{"formula": "Ta3V2C5", "sg": "I4/mmm", "xc": "DFT (r2SCAN)", "formation energy from the elements [eV atom⁻¹]": -0.64}
{"formula": "Ba3BiO", "sg": "No. 166", "xc": "DFT (r2SCAN)", "unit-cell parameter a [Å]": 7.696, "length of lattice vector c [Å]": 9.434, "crystallographic density D_x [g/cm^3]": 6.557, "mean nearest-neighbour distance [Å]": 2.947, "average distance d_avg from Bi to the 12 nearest atoms [Å]": 3.849}
{"formula": "Y5Pd4In", "sg": "No. 123", "xc": "hybrid DFT (HSE06)", "DOS near E_F (about ±0.2 eV) [states/eV per atom]": 0.462}
{"formula": "zinc metasilicate (ZnSiO3)", "sg": "No. 160", "xc": "hybrid DFT (HSE06)", "calculated largest energy gap near the Fermi level [eV]": 3.995, "calculated E_gap (HOMO-LUMO) [eV]": 3.995}
{"formula": "La6IrP2Se3", "sg": "No. 2", "case": "Te(Se) (site 2 of 2), 1 in 9", "xc": "SG4", "energy of substitution [eV]": 0.98}
{"formula": "ordered TaW4.5Mo0.5", "sg": "No. 164", "xc": "PET-MAD-S 1.6 (machine-learned potential)", "elastic stiffness constant C44 [GPa]": 110.4, "Poisson's ratio from the Hill-averaged bulk and shear moduli": 0.282, "longitudinal wave velocity of the polycrystalline aggregate [km/s]": 4.479, "shear sound speed (polycrystalline) [km/s]": 2.468, "elastic-constant Debye temperature T_D [K]": 323.6}
{"formula": "alpha-germanium nitride", "case": "Be(Ge) (site 2 of 2), 1 in 12", "xc": "DFT (r2SCAN)", "remark": "doubtful", "largest single-site spin moment (m_max) [Bohr magnetons]": 0.547}
{"formula": "ordered Na0.5Li0.5O", "sg": "No. 63", "xc": "DFT (r2SCAN)", "conduction-band effective mass [m₀]": 1.07}
{"formula": "Ta3Mo", "sg": "No. 139", "case": "(100) slab, 6.9 Å film", "xc": "DFT (LDA)", "work function [eV]": 4.61}
{"formula": "ordered KNaS0.5Se0.5", "sg": "No. 99", "case": "Va(S)⁰, 48-atom cell", "xc": "hybrid DFT (HSE06)", "maximum atomic displacement in the host lattice [Å]": 0.190}
{"formula": "Cu2Ge3O8", "sg": "No. 12", "case": "(100) slab, 14.4 Å film", "xc": "MACE-MPA-0 (machine-learned potential)", "remark": "not the ground state", "surface energy [J/m²]": 0.42}
{"formula": "Sr2Pt3PdAl4", "sg": "No. 115", "xc": "DFT (r2SCAN)", "DOS near E_F (about ±0.4 eV) [states/eV per atom]": 0.460}
{"formula": "ordered Zr2.5Ti0.5Sn", "sg": "No. 6", "xc": "PET-OMAD-S (machine-learned potential)", "bulk elastic modulus [GPa]": 104}
{"formula": "Sc2PS", "sg": "No. 59", "xc": "hybrid DFT (HSE06)", "mean atomic volume [Å3/atom]": 18.1}
{"formula": "ordered Mg3Si0.5Ge1.5", "sg": "No. 38", "xc": "DFT (LDA)", "DOS near E_F (about ±0.4 eV) [states/eV per atom]": 0.288}
{"formula": "magnesium silicide (Mg2Si)", "sg": "No. 225", "case": "Se(Mg), 1 in 16", "xc": "hybrid DFT (HSE06)", "calculated E_gap (HOMO-LUMO) [eV]": 0.113}
{"formula": "Ru5Ni3", "sg": "No. 12", "xc": "DFT (PBEsol)", "mean atomic volume [Å3/atom]": 12.3}
{"formula": "RbCa2Cl5", "sg": "No. 71", "case": "(100) slab, 6.3 Å film", "xc": "hybrid DFT (HSE06)", "electron affinity [eV]": 1.98}
{"formula": "V2MoMn", "sg": "No. 225", "case": "(110) slab, 6.2 Å film", "xc": "DFT (PBEsol)", "remark": "doubtful: the cells may be in different spin or electronic states, so their differences needn't come from the stated change", "mean nearest-neighbour distance [Å]": 2.498, "geometric slab thickness excluding atomic radii [Å]": 4.184, "shortest interatomic distance [Å]": 2.478}
{"formula": "SrPdNiZn", "sg": "No. 160", "xc": "DFT (r2SCAN)", "unit-cell parameter a [Å]": 4.288, "length of lattice vector c [Å]": 15.60, "crystallographic density D_x [g/cm^3]": 6.381, "mean nearest-neighbour distance [Å]": 2.602, "shortest interatomic distance [Å]": 2.486}
{"formula": "Cu3Al2InSe6", "sg": "No. 5", "xc": "r2SCAN+D3(BJ)", "mean atomic volume [Å3/atom]": 21.9}
{"formula": "MgAg2Cu", "sg": "I-4m2", "case": "(100) surface, 9.8 Å film", "xc": "PET-OMat-S (machine-learned potential)", "surface energy [J/m²]": 0.95}
{"formula": "Mn4Pt2CuAg", "sg": "No. 21", "xc": "vdW-DF", "remark": "not the ground state; doubtful: it includes the strain energy of another functional's geometry", "enthalpy of mixing ΔH_mix from the I-4m2 end members Mn2PtCu and Mn2PtAg [meV atom⁻¹]": 10.52}
{"formula": "Nb4Ni", "sg": "Fmmm", "xc": "DFT (r2SCAN)", "mean atomic volume [Å3/atom]": 16.4}